First-principles data

## LaTaO3(TeO3) (P-1, no. 2)
r2SCAN meta-GGA results
mean electron mass: 6.70 m_e

## Na3V3O8 (C2/m, no. 12)
r²SCAN+U results
mean Bader charge (Na): 0.89 e
mean Bader charge (V): 2.18 e
mean Bader charge (O): -1.15 e

## BiGa2Te4 (I4/m)
r²SCAN+rVV10 results
mean Bader basin volume (Bi): 36.0 Å³
mean Bader basin volume (Ga): 16.8 Å³
mean Bader basin volume (Te): 39.5 Å³

## K4Re2OCl10 (I4/mmm, no. 139)
r²SCAN+rVV10 results
gap slope with pressure: -34.1 meV/GPa
calculated gap slope with log volume: 0.70 eV
calculated least direct gap slope with log volume: 0.50 eV
log moment slope with log volume: 0.09
hydrostatic bulk modulus: 20.6 GPa

## Ca2Zn3 (Immm, no. 71)
r2SCAN meta-GGA results
interband ε2 (3 eV): 4.3
interband ε2 (5 eV): 4.7

## LaCuSe2 (P2/m)
r²SCAN+rVV10 shifted to the HSE06 gap results
refractive index at 589 nm (nearly perpendicular to the ab plane): 3.17
refractive index at 589 nm (along b): 3.34
refractive index at 589 nm (at 8° from a): 3.49

## Li2CaNpCl8 (P-1, no. 2)
r²SCAN+rVV10 shifted to the HSE06 gap results
refractive index at 589 nm (at 42° from b): 1.69
refractive index at 589 nm (at 19° from c): 1.74
refractive index at 589 nm (at 36° from a): 1.75

## LiNiRhO4 (Imma, no. 74)
r²SCAN+U results
site moments (Ni): 1.24 μB
site moments (Rh): -0.63 μB

## Cs2RbPuCl6 (P21/c, no. 14)
r²SCAN+rVV10 results
energy of formation: -2.4 eV/atom

## Ba10N5ClF4 (R-3m, no. 166)
HSE06 hybrid DFT results
calculated least direct gap: 1.89 eV
calculated band gap with spin-orbit coupling: 1.87 eV

## Sc2Pt2In3Ge (Cm, no. 8)
r2SCAN meta-GGA results
elastic constant (C46): -0.7 GPa

## Fe12As5 (R32, no. 155)
r2SCAN meta-GGA results
unscreened plasma energy of free electrons: 1.61 eV
least unscreened plasma energy over polarisations: 1.32 eV
plasmonic quality −ε1/ε2 at 633 nm: 0.11
sunlight absorbed by an opaque piece: 41 %
daylight through a 10 nm film: 24 %
mean interband ε2 from 800 to 2500 nm: 49

## Y2Pt9Bi (P4/mmm, no. 123)
r2SCAN meta-GGA results
states at the Fermi level per eV per atom of its element (Y 4d): 0.12
states at the Fermi level per eV per atom of its element (Pt 5d): 0.49
states at the Fermi level per eV per atom of its element (Bi 6s): 0.013
states at the Fermi level per eV per atom of its element (Bi 6p): 0.17

## Y3Pd2AuIn3 (P-62m, no. 189)
r2SCAN meta-GGA results
wavelength (dip in reflectance): 410 nm
reflectance (dip in reflectance): 44 %

## Ba2NiAuN (P4/mmm, no. 123)
r2SCAN meta-GGA results
states at Fermi level with spin-orbit coupling: 0.45 per eV per atom

## AsP (C2/m, no. 12)
r²SCAN+rVV10 results
bulk modulus: 47 GPa

## C18H14ClNO3 (P21, no. 4)
r²SCAN+rVV10 results
mean Bader charge (C): 0.23 e
mean Bader charge (H): 0.07 e
mean Bader charge (O): -1.19 e
mean Bader charge (N): -1.32 e
mean Bader charge (Cl): -0.23 e

## Y3RhIr2Zn3 (P-62m, no. 189)
r2SCAN meta-GGA results
width of hyperbolic range: 0.00 eV
mean interband ε2 from 800 to 2500 nm: 41

## MoIr2 (Cmcm, no. 63)
r2SCAN meta-GGA results
reflectance (450 nm): 63 %
reflectance (550 nm): 62 %
reflectance (633 nm): 61 %
reflectance (650 nm): 61 %

## BaPd3Au2 (P6/mmm, no. 191)
r2SCAN meta-GGA results
plasma frequency: 3.68 eV
rms Fermi velocity: 4.79 ×10⁵ m/s
resistivity times mean free path: 21.2 ×10⁻¹⁶ Ω m²
lowest plasma frequency: 2.90 eV
highest plasma frequency: 4.88 eV
resistivity times mean free path along best axis: 14.3 ×10⁻¹⁶ Ω m²

## KCrAlH6 (P-6m2)
r2SCAN meta-GGA results
largest spin moment within a sphere: 1.40 μB

## Na3TlF6 (R-3, no. 148)
r2SCAN meta-GGA results
mean electron mass: 0.85 m_e

## KMnNpO6 (P312)
r²SCAN+U results
volume: 16 Å³/atom

## LaCu2InGe (P4/nmm, no. 129)
r2SCAN meta-GGA results
reflectance (450 nm): 45 %
reflectance (550 nm): 48 %
reflectance (633 nm): 48 %
reflectance (650 nm): 48 %

## Y6Ni2Te (Immm, no. 71)
r2SCAN meta-GGA results
electrons per atom (filled shells, Te 5p): 4.4
band centre from the Fermi level (filled shells, Te 5p): -4.60 eV

## Zr2AgC (Cmcm)
r2SCAN meta-GGA results
remark: metallic, and in good metals electrons carry most of the heat
bulk over shear modulus: 2.29
longitudinal sound speed: 5.38 km/s
transverse sound speed: 2.82 km/s
mean sound speed: 3.16 km/s
Debye temperature: 367 K
minimum lattice thermal conductivity: 0.93 W/(m K)

## Ac2TcO6 (P21/c, no. 14)
r2SCAN meta-GGA results
magnetisation: 0.082 T

## La3Si4 (Immm)
r2SCAN meta-GGA results
colour CIELAB (L*): 74
colour CIELAB (a*): 0.00
colour CIELAB (b*): 10
colour CIELAB (C*): 10

## Pd8In2Se (P4/mmm, no. 123)
r2SCAN meta-GGA results
energy of formation: -0.4 eV/atom

## Cu10GaAl6 (P-31m, no. 162)
r2SCAN meta-GGA results
electrons per atom (filled shells, Al 3p): 2.7
band centre from the Fermi level (filled shells, Al 3p): -4.46 eV

## Hf3Ni2PdAl3 (P-62m, no. 189)
r2SCAN meta-GGA results
field gradient Vzz (Hf): 10.5 ×10²¹ V/m²
field gradient's asymmetry (Hf): 0.48
quadrupole coupling size (Hf): 858 MHz
highest NQR line (Hf): 179 MHz
field gradient Vzz (Ni): 4.37 ×10²¹ V/m²
field gradient's asymmetry (Ni): 0.00

## NbB (Pnma, no. 62)
r2SCAN meta-GGA results
elastic constant (C44): 200 GPa
elastic constant (C55): 211 GPa
elastic constant (C66): 254 GPa